First-principles data

4H polytype of SiC containing 10^19.55 Al dopant atoms/cm³ after growth at 1700 °C in a 10^0 bar hydrogen ambient with anion share 1
functional: VASP (PBEsol with hybrid band edges)
remark: hydrogen from H2 or its compound with the anion, whichever gives it the lower chemical potential
log₁₀ of the free-hole density n_h in cm⁻³: 17.11
acceptor depth: 0.354 eV
log10 of the compensating charge concentration in cm⁻³: 16.72
supersaturation in energy terms: -0.0596 eV

beryllium-doped GaAs with a dopant concentration of 10^18.83 cm⁻³, grown at 1000 °C and anion share 0.25
functional: VASP (PBEsol with hybrid band edges)
log₁₀ of the free-hole density n_h in cm⁻³: 18.83
log10 of the compensating charge concentration in cm⁻³: 14.93
decimal logarithm of the solubility in atoms per cubic centimetre: 20.01
supersaturation in energy terms: -0.603 eV

nitrogen-doped GaSe with a dopant concentration of 10^16.55 cm⁻³, grown at 900 °C and anion share 1
functional: our DFT code (r²SCAN)
log₁₀ of the free-hole density n_h in cm⁻³: 15.72
log10 of the compensating charge concentration in cm⁻³: 14
decimal logarithm of the solubility in atoms per cubic centimetre: 15.14
supersaturation in energy terms: 0.331 eV

Ge:Ga (N_Ga = 10^19.7 cm⁻³, T_growth = 600 °C)
functional: VASP (PBEsol with hybrid band edges)
log₁₀ of the free-hole density n_h in cm⁻³: 19.70
decimal logarithm of the solubility in atoms per cubic centimetre: 20.39
supersaturation in energy terms: -0.348 eV

SnS, doped with 10^20.4 cm⁻³ Tl, grown at 700 °C with anion share 1
functional: VASP (PBEsol with hybrid band edges)
log₁₀ of the free-hole density n_h in cm⁻³: 20.40
log10 of the compensating charge concentration in cm⁻³: 16.84

phosphorus-doped ZnTe with a dopant concentration of 10^17.9 cm⁻³, grown at 475 °C and anion share 0.45
functional: our DFT code (r²SCAN)
log₁₀ of the free-hole density n_h in cm⁻³: 17.78
acceptor depth: 0.0447 eV
supersaturation in energy terms: -0.409 eV

CuI, doped with 10^17.9 cm⁻³ Li, grown at 150 °C with anion share 0.75
functional: VASP (PBEsol with hybrid band edges)
log₁₀ of the free-hole density n_h in cm⁻³: 18.41
acceptor depth: 0.150 eV
log10 of the compensating charge concentration in cm⁻³: 15.58

GaSb, doped with 10^19.52 cm⁻³ Zn, grown at 650 °C with anion share 0.5
functional: VASP (PBEsol)
log₁₀ of the free-hole density n_h in cm⁻³: 19.64
acceptor depth: 0.0105 eV
log10 of the compensating charge concentration in cm⁻³: 14.69
decimal logarithm of the solubility in atoms per cubic centimetre: 20.66
supersaturation in energy terms: -0.607 eV

niobium-doped WS₂ with a dopant concentration of 10^20.7 cm⁻³, grown at 1100 °C and anion share 0.8
functional: our DFT code (r²SCAN)
log₁₀ of the free-hole density n_h in cm⁻³: 20.70
supersaturation in energy terms: -0.133 eV

Si:B (N_B = 10^18.6 cm⁻³, T_growth = 1125 °C)
functional: our DFT code (r²SCAN)
log₁₀ of the free-hole density n_h in cm⁻³: 18.60
decimal logarithm of the solubility in atoms per cubic centimetre: 20.04
supersaturation in energy terms: -0.488 eV

GaP–InP alloy (45% InP) doped with Zn to 10^18.75 cm⁻³, grown at 1000 °C, anion share 0.75 and a hydrogen partial pressure of 10^−1 bar, with a post-growth anneal at 475 °C
functional: VASP (PBEsol)
log₁₀ of the free-hole density n_h in cm⁻³: 18.75
acceptor depth: 0.0371 eV
log10 of the compensating charge concentration in cm⁻³: 15.89
supersaturation in energy terms: -0.526 eV

beryllium-doped BP with a dopant concentration of 10^20.03 cm⁻³, grown at 1100 °C and anion share 0.5
functional: VASP (PBEsol)
log₁₀ of the free-hole density n_h in cm⁻³: 20.03
acceptor depth: 0.0710 eV
decimal logarithm of the solubility in atoms per cubic centimetre: 19.55
supersaturation in energy terms: 0.255 eV

germanium–silicon with 35% silicon content, doped with gallium to 10^20.12 atoms/cm³ and tin to 10^20 atoms/cm³ and grown at 550 °C in a hydrogen ambient of 10^0 bar
functional: our DFT code (r²SCAN)
log₁₀ of the free-hole density n_h in cm⁻³: 20.12
supersaturation in energy terms: -0.0347 eV

sodium-doped SnSe with a dopant concentration of 10^18.92 cm⁻³, grown at 450 °C and anion share 1
functional: VASP (PBEsol with hybrid band edges)
log₁₀ of the free-hole density n_h in cm⁻³: 19.05
log10 of the compensating charge concentration in cm⁻³: 13.55
decimal logarithm of the solubility in atoms per cubic centimetre: 19.93
supersaturation in energy terms: -0.292 eV

CdTe with 10% ZnTe, doped with 10^18.9 cm⁻³ Li, grown at 1000 °C with anion share 0.5 and 10^0 bar of hydrogen, annealed at 600 °C
functional: VASP (PBEsol with hybrid band edges)
log₁₀ of the free-hole density n_h in cm⁻³: 17.36
acceptor depth: 0.0493 eV
decimal logarithm of the solubility in atoms per cubic centimetre: 21.39
supersaturation in energy terms: -0.507 eV

GaSb–AlSb alloy (40% AlSb) doped with Zn to 10^19.5 cm⁻³, grown at 450 °C, anion share 0.5 and a hydrogen partial pressure of 10^−3 bar, with a post-growth anneal at 350 °C
functional: VASP (PBEsol)
log₁₀ of the free-hole density n_h in cm⁻³: 19.50
acceptor depth: 0.0184 eV
log10 of the compensating charge concentration in cm⁻³: 12.49
supersaturation in energy terms: -0.326 eV